DFT results

ordered Sn0.5Ge0.5S0.25Te0.75 (R3m), substitutional Al impurity at the Sn site (3-fold site), 1 out of 8 by HSE06 (remark: doubtful: it includes the strain energy of another functional's geometry) => ΔE_sub -0.09 eV
Sc5SbSe4 (C2/m), S substituting for Se (site 1 of 2), 1 in 12 by r2SCAN => ΔE_sub -0.53 eV